Calculated properties

formula, symmetry, theory, result
Cr2Cu2As3O, "P4/nmm, No. 129", r²SCAN+rVV10, As 4p orbital occupancy per atom 3.6; occupied As 4p band center relative to the Fermi level -3.67 eV; O 2p orbital occupancy per atom 5.0; occupied O 2p band center relative to the Fermi level -6.11 eV
Cs3CeY2Te6, "C2/m, No. 12", r²SCAN+rVV10, Te 5s orbital occupancy per atom 1.7; occupied Te 5s band center relative to the valence band maximum -10.70 eV; Te 5p orbital occupancy per atom 4.8; occupied Te 5p band center relative to the valence band maximum -2.15 eV
Sc2MoC3, "Pbam, No. 55", r2SCAN, Sc 3d orbital occupancy per atom 1.8; occupied Sc 3d band center relative to the Fermi level -2.98 eV; Mo 4d orbital occupancy per atom 5.0; occupied Mo 4d band center relative to the Fermi level -3.82 eV; C 2p orbital occupancy per atom 3.3; occupied C 2p band center relative to the Fermi level -4.17 eV
Ti4Ru5In, "P4/mmm, No. 123", r2SCAN, In 5p orbital occupancy per atom 2.2; occupied In 5p band center relative to the Fermi level -3.64 eV
RbBi, P21/c, r²SCAN+rVV10, Rb 4p orbital occupancy per atom 6.0; occupied Rb 4p band center relative to the valence band maximum -12.25 eV; Bi 6s orbital occupancy per atom 1.8; occupied Bi 6s band center relative to the valence band maximum -10.23 eV; Bi 6p orbital occupancy per atom 3.8; occupied Bi 6p band center relative to the valence band maximum -1.63 eV
SmZrF7, "P21, No. 4", r2SCAN, Sm 5d orbital occupancy per atom 0.9; occupied Sm 5d band center relative to the valence band maximum -2.29 eV; Zr 4d orbital occupancy per atom 1.5; occupied Zr 4d band center relative to the valence band maximum -2.76 eV; F 2p orbital occupancy per atom 5.5; occupied F 2p band center relative to the valence band maximum -1.57 eV
CaAg8Bi3, "P3m1, No. 156", r2SCAN, Ag 4d orbital occupancy per atom 9.9; occupied Ag 4d band center relative to the Fermi level -4.85 eV; Bi 6s orbital occupancy per atom 2.0; occupied Bi 6s band center relative to the Fermi level -10.89 eV; Bi 6p orbital occupancy per atom 3.6; occupied Bi 6p band center relative to the Fermi level -2.95 eV
C16H12N8Zn, "C2/c, No. 15", r²SCAN+rVV10, H 1s orbital occupancy per atom 0.7; occupied H 1s band center relative to the valence band maximum -5.40 eV
BiPtTe, "P3m1, No. 156", r²SCAN+rVV10, Bi 6s orbital occupancy per atom 1.9; occupied Bi 6s band center relative to the Fermi level -10.79 eV; Bi 6p orbital occupancy per atom 3.0; occupied Bi 6p band center relative to the Fermi level -2.98 eV; Pt 5d orbital occupancy per atom 9.0; occupied Pt 5d band center relative to the Fermi level -3.51 eV
Gd(HF)(BF4)2F, P21/m, r2SCAN, Gd 5d orbital occupancy per atom 0.9; occupied Gd 5d band center relative to the valence band maximum -2.87 eV; Gd 4f orbital occupancy per atom 7.0; occupied Gd 4f band center relative to the valence band maximum -1.01 eV; B 2p orbital occupancy per atom 0.8; occupied B 2p band center relative to the valence band maximum -4.61 eV
Ni2MnCl6, C2/m, r²SCAN+U+rVV10, Ni 3d orbital occupancy per atom 8.3; occupied Ni 3d band center relative to the valence band maximum -3.60 eV; Mn 3d orbital occupancy per atom 5.2; occupied Mn 3d band center relative to the valence band maximum -2.75 eV; Cl 3p orbital occupancy per atom 5.6; occupied Cl 3p band center relative to the valence band maximum -2.73 eV
SrBiGaO4, "Cmcm, No. 63", r2SCAN, Bi 6s orbital occupancy per atom 1.7; occupied Bi 6s band center relative to the valence band maximum -8.71 eV; Bi 6p orbital occupancy per atom 1.4; occupied Bi 6p band center relative to the valence band maximum -3.70 eV; Ga 4s orbital occupancy per atom 0.5; occupied Ga 4s band center relative to the valence band maximum -5.57 eV